alpha-MoSi₂ | rVV10 (remark: doubtful: it includes the strain energy of another functional's geometry) | formation energy -0.3 eV/atom [measured: formation enthalpy -31.48 kcal/mol (298 K)]